Simulation summary

| formula | symmetry | case | theory | remark | result |
|---|---|---|---|---|---|
| gaseous Al(hfac) | - | name: (hexafluoroacetylacetonato)aluminium | r2SCAN-D4//ωB97X-D3(BJ) | not checked against measurements | ionization energy without geometry relaxation 8.10 eV; first adiabatic ionization energy 7.51 eV; electron affinity (vertical) 1.78 eV; adiabatic electron affinity 2.42 eV; VDE of the anion 2.79 eV |
| adsorbed atomic N on (2×1) Si(100) in which every dimer has one NH2 at one end and one H at the other, the NH2 ends all on the same side of the row | - | coverage of 0.85 nm⁻² | HSE06-D3//r2SCAN+rVV10 | not checked against measurements; the gap nearly closes, so it's sensitive to the cell and method; a bond of the surface opens | adsorption energy (negative if bound) -4.80 eV; energy of adsorption from half an isolated N2 molecule 0.10 eV |
| gas-phase reaction Ru(dmpd)2 + Si(NH2)4 → Ru(NHSi(NH2)3)(dmpd) + Hdmpd | - | second reactant: a molecular model of an amino group; surface modeled: silicon nitride; Hdmpd: 2,4-dimethyl-1,3-pentadiene, dmpd: 2,4-dimethylpentadienyl | ωB97X-D3(BJ) | - | r(H–C) for the bond formed in the second product 1.10 Å; Mayer bond order of the second product's new hydrogen–carbon bond 0.96 |
| adsorbate-free Si0.5Ge0.5(100) with p(2×2) dimer buckling | - | reaction SiH4 → SiH3* + H*, in-plane cell area 1.22 nm² | r2SCAN+rVV10 | one random arrangement of the alloy | Si–Ge separation at the saddle point for the bond that forms 2.81 Å; H–Si separation at the saddle point for the bond that forms 1.56 Å; dTS(Si–H) of the bond cleaved in the reaction 1.87 Å; lower bound on ν_imag of the transition state 175 cm-1; zero-point energy correction to the transition-state energy relative to the separated reactants 0.01 eV |
| monoclinic HfO2 | - | carbon incorporated on the oxygen sublattice (C_O), charge +1, spin 1/2, on the O site with 3 Hf at a mean 2.08 Å, about C1 symmetry, nucleus: Hf with 7 O at 2.05 to 2.24 Å, 3.03 Å from the atom with the most spin | HSE06 hybrid DFT | the isotropic part lacks core polarization | isotropic component of the ¹⁷⁷Hf hyperfine tensor 8.32 MHz; axial part (A∥ − A_iso)/2 of the ¹⁷⁷Hf hyperfine tensor 0.90 MHz |
| antipolar orthorhombic Pbca ZrO2 with a cadmium cation fraction of 3.12% and a compensating oxygen-vacancy concentration of 1.56% of O sites | - | unstressed, disorder represented by a single Zr31CdO63 quasirandom cell | DFT (PBEsol) | not checked against measurements | pseudocubic short-axis length 5.023 Å; intermediate-length cell edge in the pseudocubic setting 5.091 Å; max(apc, bpc, cpc) 5.251 Å |
| Ru(0001) (clean surface) | - | HfCl4 adsorbed on a full inhibitor layer of pivalic acid (bound by tBuCOOH → C5H9O2* + ½ H2; 3.8 per nm²), in-plane cell area 1.57 nm² | optB88-vdW//r2SCAN+rVV10 | not checked against measurements | energy change on adsorption of the intact molecule (negative if bound) -0.68 eV |
| LiCu2P2 | I4/mmm | r2SCAN structure | r2SCAN meta-GGA | - | ballistic conductance per unit area across the (001) plane 0.431 ×10¹⁵ S/m²; ballistic conductance per unit area across the (100) plane 0.410 ×10¹⁵ S/m²; ballistic conductance per unit area across the (110) plane 0.447 ×10¹⁵ S/m²; ballistic conductance per unit area across the (101) plane 0.428 ×10¹⁵ S/m²; ballistic conductance per unit area across the (111) plane 0.441 ×10¹⁵ S/m² |
| NH3/fluorinated w-ZnO(10-10) (11.9 F nm⁻²) | - | coverage 0.75 × 10¹⁴ cm⁻², molecular state | r2SCAN+rVV10 | the surface is metastable, as it has a lower form; a bond of the surface opens | Q_Bader(adsorbate), net 0.17 e; E_vac(after adsorption) − E_vac(before adsorption) -1.22 eV |
| the aqueous cleavage of the Si-Si bond of SiH2(OH)-SiH2BH3⁻ (a cluster model of boron-doped silicon) by HF | - | 3 further explicit waters, etchant at 1 mol/L, associative path | ωB97M-V/C-PCM//B3LYP-D4 | this method missed its lab check; the change with temperature is unreliable | decadic logarithm of the Eyring–Polanyi rate per bond in s⁻¹ at 80 °C with etchant at 1 mol dm⁻³ -9.4 |
| amorphous Ga2O3 | - | O atom (neighbours Ga at 1.88 Å (which has 5 O), Ga at 1.92 Å (5 O), Ga at 1.96 Å (5 O)), quenched structure 4, no defects, broadening of 1 eV, energy axis shifted so the ZnO peak matches experiment | LAK with a full core hole on r2SCAN geometries | such values missed their lab check; a learned potential made the glass | E_onset (O K-edge, σ = 0.25 Mb) 532.23 eV; O K-edge absorption centroid position in the 528–548 eV window 538.92 eV; O K-edge XAS peak position (1st of 2 peaks) 534.1 eV; O K-edge XAS peak position (peak 2 of 2) 540.5 eV |
| amorphous WO3 with 4.1 OH per nm² (a model of tungsten's native oxide) | - | reaction O-[C3H9Si]* + MoCl5 → O-MoCl4* + [C3H9Si]Cl at a full inhibitor layer of (dimethylamino)trimethylsilane (bound by SiMe3(NMe2) + H* → SiC3H9* + C2H7N; 2.7 per nm²), less one molecule per cell,, 1.46 nm² cell | HSE06-D3(BJ)//r2SCAN+rVV10 | not checked against measurements; one patch of a glass that a learned potential made; other bonds change too | ΔE, separated reactants → separated products 0.94 eV |
| reaction Rh(CH2CHCHCH2)(Cp)* + O* → Rh(CH2CHCHCH2)* + cyclo[CH(O)CHCHCHCH]* on Rh(111) | - | - | rev-vdW-DF2 | this method missed its lab check; a lower path, on which other bonds change too, may exist; only an estimate, as no saddle converged | energy barrier measured from the isolated adsorbed reactants 1.50 eV |
| InGaZnO4 in a low-density amorphous state at 4.75 g/cm³ | - | Zn atom (bonded to 4 O; 2.41 Å from the defect) at interstitial H (charge +1; as a hydroxyl; nearest metals Zn at 2.4 Å, In at 2.5 Å, Zn at 2.8 Å, Zn at 2.9 Å and Ga at 3.2 Å) | HSE06 on r2SCAN geometries | such values missed their lab check; a learned potential made the glass; includes a lasting rearrangement of the glass | ⁶⁷Zn NQCC (C_Q) -31.1 MHz |
| MoSi2 | I4/mmm | random distribution of P on the Si sublattice, c = 3.2/100 per lattice site, or 5% relative to Si sites only | DFT (PBEsol) | - | shortest P–P distance 2.72 Å; minimum P–Mo nearest-neighbor distance 2.52 Å; minimum P–Si nearest-neighbor distance 2.58 Å; shortest Mo–Mo distance 3.12 Å; minimum Mo–Si nearest-neighbor distance 2.57 Å; shortest Si–Si distance 2.56 Å |
| amorphous In-Ga-Zn oxide (In:Ga:Zn = 3:1:2) | - | O atom (bonded to 2 In and 1 Ga; 2.85 Å from the defect) at interstitial H (charge +1; as a hydroxyl; nearest metals Zn at 2.2 Å, Ga at 2.5 Å, Ga at 2.8 Å, Zn at 2.8 Å and In at 3.0 Å) | r2SCAN meta-GGA | not checked against measurements; a learned potential made the glass; without the cell's charged background, about 0.2 eV higher per unit of positive charge; with the core hole its sign may differ | O 1s binding energy shift without final-state effects, relative to the O average in the defect-free film -0.47 eV; initial-state O 1s core-level shift (CLS) from the same atom's binding energy in the pristine structure 0.14 eV |
| SiFCH3* dissociation to CH3* + SiF* over the Ru/Si-terminated CsCl-type RuSi(110) slab | - | - | optB88-vdW//rev-vdW-DF2 | the same calculation in rev-vdW-DF2 missed its lab check | transition-state energy relative to the adsorbed reactant 1.16 eV |
| pseudomorphic Ag on bare TiN(111), ending in Ti | - | - | RPBE | the same calculation in r2SCAN+rVV10 missed its lab check on wetting; the slab's magnetism may be an artefact | ΔEf (ML 1) per atom vs. unstrained bulk metal, negative for wetting -0.62 eV; energy cost per atom of growing monolayer 2 from strain-free bulk metal -0.05 eV; energy cost per atom of growing monolayer 3 from strain-free bulk metal 0.03 eV; change in surface energy on adding the first monolayer, relative to the bulk metal -1.28 J m-2; cohesive energy per atom of the first monolayer on the substrate, including film–substrate bonding, vs. free atoms (positive = bound) 2.63 eV |
| gas-phase dissociative electron attachment e⁻ + As(SiMe3)Cl2 → AsCl2⁻ + SiMe3 | - | - | PBE0-D3(BJ)//ωB97X-D3(BJ) | not checked against measurements; a ground state's spin is unsure | thermochemical threshold Eth(0 K) 1.03 eV |
| vapor-phase ligand metathesis of TaBr5 with SiCl4 giving TaBr4Cl and SiBrCl3 | - | - | transition-state theory with Eckart tunneling on r2SCAN-D4//ωB97X-D3(BJ) | not checked against measurements | log₁₀ of the rate coefficient in cm³ molecule⁻¹ s⁻¹ at 100 °C in the high-pressure limit -29.1; log₁₀ of the rate coefficient in cm³ molecule⁻¹ s⁻¹ at 200 °C in the high-pressure limit -26.2; log₁₀ of the rate coefficient in cm³ molecule⁻¹ s⁻¹ at 300 °C in the high-pressure limit -24.2; log₁₀ of the rate coefficient in cm³ molecule⁻¹ s⁻¹ at 400 °C in the high-pressure limit -22.9 |
| In adatom on free-standing O-doped 1H-WSe2 monolayer (one upper-face Se replaced by O) | - | - | rev-vdW-DF2 on r2SCAN+rVV10 geometries | the same calculation in r2SCAN+rVV10 missed its lab check | binding energy at the most stable site, relative to the free atom (positive = bound) 1.15 eV; energy at the penetration transition state, referenced to the free atom 4.69 eV; energy at the most stable site relative to an adatom on the pristine sheet -0.43 eV; energy difference between the penetration transition state and an adatom on the pristine sheet, positive if the transition state is higher 5.40 eV |
| gas-phase dissociative electron attachment e⁻ + IrCp(C2H4)2 → Ir(C2H4)2⁻ + Cp | - | - | PBE0-D3(BJ)//ωB97X-D3(BJ) | not checked against measurements | thermochemical threshold Eth(0 K) 2.95 eV |
| 4H-SiC | - | vacancy-arsenic pair (Vac_C–As_Si), 4H polytype, charge +2, spin 1/2, on the hexagonal site of C and the hexagonal site of Si, about C3v symmetry, nucleus: C with 4 Si at 1.84 to 1.91 Å, 4.74 Å from the atom with the most spin, mean of 3 alike | HSE06 hybrid DFT | - | smallest-magnitude principal value of the ¹³C hyperfine tensor 6.59 MHz; principal ¹³C hyperfine coupling constant of intermediate magnitude 6.61 MHz; ¹³C hyperfine tensor eigenvalue with the largest absolute value 16.4 MHz; core-polarization contribution to the ¹³C isotropic hyperfine coupling constant -3.01 MHz |
| the aqueous cleavage of the Si-O bond of Si(OSiH3)F2-OSiH3 (a cluster model of SiO2) by HCl | - | 3 further explicit waters, etchant at 1 mol/L, its parts already together, associative path | PBE0-D3(BJ)/SMD//B3LYP-D4 | this method missed its lab check | Gibbs energy change ΔG for forming the prereaction complex from the separated reactants at 25 °C 26.2 kJ mol⁻¹; free energy of the Si–O bond-forming transition state TS1 relative to the isolated reactants at 25 °C 65.2 kJ mol⁻¹; ΔG(INT1, adduct) at 25 °C relative to separated reactants 58.1 kJ mol⁻¹; ΔG(TS2, Si–Cl formation + H transfer) vs. separated reactants at 25 °C 99.0 kJ mol⁻¹; Gibbs free energy of the second intermediate (adduct) relative to the separated reactants at 25 °C 89.0 kJ mol⁻¹; G(TS3, Si-O breaking) − ΣG(isolated reactants) at 25 °C 104.0 kJ mol⁻¹ |